| compound | space group | case | theory | remark | net spin moment [μB per atom] |
|---|---|---|---|---|---|
| TiZn3 | - | slab cut parallel to the (0001) plane, approximately 8 Å thick, with Cd on the outermost Zn sites | PBEsol | - | 0.18 |
| NdRu2P2 | No. 139 | - | PBEsol+U+SOC | not the ground state | 0.61 |
| CrRh3 | No. 221 | (1 1 1) facet, film 4.3 angstroms in thickness | PBEsol | doubtful | 0.36 |
| FeGeOS | No. 19 | (0 1 0) facet, film 7.2 angstroms in thickness | r2SCAN | - | 0.65 |
| Mn3B2 | No. 127 | (1 0 1) facet, film 6.4 angstroms in thickness | PBEsol | - | 0.81 |
| Pt3Ni | Pmmm | (110) surface, 6.6 Å film | EV93 | - | 0.54 |
| LaNi9In2 | P4/mbm | - | r2SCAN | - | 0.27 |
| IrRh2Ni5 | I4/mmm | - | r2SCAN | - | 0.78 |
| Fe3Co3Pt2Ni2 | P4mm | (110) surface, 5.9 Å film | PBEsol | - | 1.58 |
| CoCuAl3 | No. 160 | (11-20) facet, film 8.2 angstroms in thickness | PBEsol | - | 0.24 |
| Ir3Co | No. 44 | (1 0 0) facet, film 4.0 angstroms in thickness | vdW-DF-C09 | - | 0.58 |
| ZrTiMn4 | P-3m1 | (10-10) surface, 4.1 Å film | r2SCAN | doubtful | 1.59 |